{"formula": "L10 PdPt", "xc": "PBE", "density of states within about 0.4 eV of the Fermi level [states/eV per atom]": 1.584, "energy of mixing from Pd and Pt in the Fm-3m structure [meV/atom]": -24.37}
{"formula": "trigonal Hf5NbC6", "sg": "P-3m1", "case": "neutral missing Hf atom (site 3 of 3), calculated in a cell of 48 atoms", "xc": "LDA", "density of states within about 0.4 eV of the Fermi level [states/eV per atom]": 0.227}
{"formula": "monoclinic Ti2NbAl9", "sg": "C2/m", "xc": "PBE", "remark": "doubtful: it relaxed to a cell whose proportions differ from the given one's by over 8%", "density of states within about 0.4 eV of the Fermi level [states/eV per atom]": 0.368}
{"formula": "tetragonal Ni2Zn2SbAs", "sg": "P4mm", "case": "neutral missing Sb atom, calculated in a cell of 24 atoms", "xc": "LDA", "density of states within about 0.4 eV of the Fermi level [states/eV per atom]": 0.478}
{"formula": "Be5Zr", "sg": "P6/mmm", "case": "neutral B interstitial, 54-atom cell", "xc": "r2SCAN", "density of states within about 0.4 eV of the Fermi level [states/eV per atom]": 0.242}
{"formula": "trigonal InBNSb", "sg": "P3m1", "case": "substitutional Si on the B site, substituted fraction x = 1/9", "xc": "TPSS", "density of states within about 0.4 eV of the Fermi level [states/eV per atom]": 0.167}
{"formula": "trigonal ZrTa2C3", "sg": "P-3m1", "case": "substitutional Sc on the Zr site, substituted fraction x = 1/4", "xc": "PBEsol", "density of states within about 0.4 eV of the Fermi level [states/eV per atom]": 0.273}
{"formula": "trigonal WVS3Se", "sg": "P3m1", "case": "substitutional Cl on the Se site, 25% Cl-doped", "xc": "PBE", "density of states within about 0.4 eV of the Fermi level [states/eV per atom]": 0.324}
{"formula": "NiAs-type chromium(II) telluride", "sg": "P63/mmc", "case": "(11-20) surface plane, 6.1-Å-thick slab", "xc": "r2SCAN", "density of states within about 0.4 eV of the Fermi level [states/eV per atom]": 0.355, "spin polarisation near the Fermi level [%]": 82.05, "largest spin moment on one atom [μB]": 3.724}
{"formula": "HfZrC2", "sg": "R-3m", "case": "under +1% of biaxial strain in the (0001) plane ({111} on the underlying cubic axes)", "xc": "LDA", "density of states within about 0.4 eV of the Fermi level [states/eV per atom]": 0.160}
{"formula": "HfTa3C4", "sg": "Pm-3m", "case": "neutral Ta vacancy, 32-atom cell", "xc": "r2SCAN", "remark": "doubtful", "density of states within about 0.4 eV of the Fermi level [states/eV per atom]": 0.231}
{"formula": "rhombohedral MgMn4O8", "sg": "R-3m", "xc": "PBEsol", "density of states within about 0.4 eV of the Fermi level [states/eV per atom]": 0.383, "spin polarisation near the Fermi level [%]": -91.61, "largest spin moment on one atom [μB]": 2.147}